First-principles data

Crystal	System	Theory	Remark	¹⁷O quadrupolar coupling constant C_Q [MHz]	Electric field gradient asymmetry parameter
glassy InGaZnO4	O atom (bonded to 1 In, 1 Ga and 1 Zn at 1.79 to 2.14 Å), melt-quench model no. 5, without defects	r²SCAN	such values missed their lab check; a learned potential made the glass	5.50	0.65